DFT results

Task: estimate the RPBE result for tetragonal Hf₃ZrO₈ (space group P4̄m2) ((001) plane strained biaxially by +2.4%).
Answer: cell volume per atom 12.1 Å3/atom

Task: estimate the PBE result for a two-dimensional crystal of LaLuGeI₂ (+1.2% in-plane biaxial strain).
Answer: hole eff. mass (directional harmonic avg.) 0.420 mₑ

Q: What does PBEsol give for trigonal Hg₂STe (space group P3m1) ((0001) plane strained biaxially by -2%)?
A: The energy relative to the unstrained structure is 6.139 meV atom⁻¹ and the ⟨σ_∥⟩ (tension positive) is -1.556 GPa.

Task: estimate the HSE06@PBE result for monoclinic KSbSe₂ (space group P2/c).
Answer: computed lowest direct bandgap 1.893 eV

Task: estimate the LDA result for monoclinic ScAgI₄ (space group P2/m).
Answer: cell volume per atom 32.2 Å3/atom

Q: What does PBE give for TaNbO5 (space group P21/m) (at 8 GPa)?
A: The computed bandgap energy is 2.08 eV.

Task: estimate the SevenNet-l3i5 (machine-learned potential) result for trigonal InAl₂Sb₃ (space group P3m1) ([0001] axis strained uniaxially by +0.5%).
Answer: cell volume per atom 32.3 Å3/atom

Q: What does LAK give for tetragonal Sr₂ZrRuO₆ (space group I4/m) (remark: doubtful: it includes the strain energy of another functional's geometry)?
A: The E_f is -2.91 eV per atom.